We ran HSE06 hybrid DFT on nitrogen vacancy near the SiO2/GaN(1-100) interface (1.8 Å deep in GaN, measured from interface 2, 4-fold coordinated by Ga) (remark: one site in one model; shallow levels aren't counted; the defect moves or rebonds away from this site; a charge may be bound only by the small cell) and found that its stable charge with the Fermi level at the VBM of GaN is 2 e and its stable charge with the Fermi level at the CBM of GaN is 1 e.
We ran HISS on oxygen vacancy near the Al2O3/GaN(0001) interface (interface 2, GaN (000-1) (N face)/amorphous Al2O3, d = 3.8 Å into the Al2O3, site bonded to 4 Al atoms) (remark: one site in one model; shallow levels aren't counted; a lower structure may be missing) and found that its stable charge with the Fermi level at the VBM of GaN is 2 e and its stable charge with the Fermi level at the CBM of GaN is 0.00 e.
When an N vacancy near the interface of pseudomorphic Al0.25Ga0.75N on GaN(0001) (1.0 Å into the Al0.25Ga0.75N from interface 1, the Ga face, (0001), of GaN against Al0.25Ga0.75N, at a site bonded to 4 Ga) is calculated with HSE06 hybrid DFT (remark: one site in one model; shallow levels aren't counted), the stable charge with the Fermi level at the VBM of GaN is 3 e and the stable charge with the Fermi level at the CBM of GaN is -1 e.
When interstitial H near the interface of Si3N4 on the polar faces of GaN (5.4 Å into the GaN from interface 2, the N face, (000-1), of GaN against Si3N4, bonded to 1 Ga + 1 N at charge +1, bonded to 3 Ga at charge -1) is calculated with r2SCAN meta-GGA (remark: one site in one model; shallow levels aren't counted), the stable charge with the Fermi level at the VBM of GaN is 1 e and the stable charge with the Fermi level at the CBM of GaN is -1 e.
When a near-interface N dangling bond back-bonded to three Ga atoms in HfO2/GaN(0001) (interface 2 (HfO2 on N-polar GaN(000-1)), 1.3 Å into the GaN) is calculated with r2SCAN meta-GGA (remark: one site in one model; shallow levels aren't counted; the defect moves or rebonds away from this site), the stable charge with the Fermi level at the VBM of GaN is 1 e and the stable charge with the Fermi level at the CBM of GaN is -1 e.
When a Ga dangling bond (backed by three N) with Si in place of the Ga near the interface of Al2SiO5 on GaN(0001) (interface 1 (Al2SiO5 on Ga-polar GaN(0001)), 0.8 Å into the GaN) is calculated with HSE06 hybrid DFT (remark: one site in one model; shallow levels aren't counted), the stable charge with the Fermi level at the VBM of GaN is 2 e and the stable charge with the Fermi level at the CBM of GaN is 0.00 e.
We ran r2SCAN meta-GGA on near-interface Ga vacancy in a pseudomorphic Al0.5Ga0.5N/GaN(0001) heterostructure (d = 6.0 Å into Al0.5Ga0.5N from interface 2, (000-1) N-face of GaN abutting Al0.5Ga0.5N, NN: 4 N) (remark: one site in one model; shallow levels aren't counted; a nearby site is lower; a lower state of another sort isn't counted) and found that its stable charge with the Fermi level at the VBM of GaN is 0.00 e and its stable charge with the Fermi level at the CBM of GaN is -3 e.